DFT results

Within r2SCAN, FePdAs (P4/nmm) is found to have a net magnetization of 0.93 μ_B/atom.
OsS2Br12 (C2/m) (under 1.5 GPa pressure) was studied in HSE06, where its net magnetization equals 0.13 μ_B/atom.